## Co solute at the Σ5(310)[001] STGB in fcc Cu, solute at the Cu site with the most free volume, 1 atom per 0.81 nm²
r2SCAN results
remark: this method missed its lab check
energy of the segregated solute minus that of the solute on a substitutional site in bulk Cu: -0.10 eV

## interfacial Sn in the Cu(111)/Ti-TiN(111) coincidence interface (Ti-terminated TiN), interfacial solute density of one atom per 0.66 nm², 4:3 surface cells in coincidence at 30°, TiN side strained by -2.4% and -2.4%
r2SCAN results
remark: not checked against measurements; an idealized interface, with no sites tried inside the TiN
solute binding energy at the most stable site relative to a substitutional site in bulk Cu, negative if bound: -0.36 eV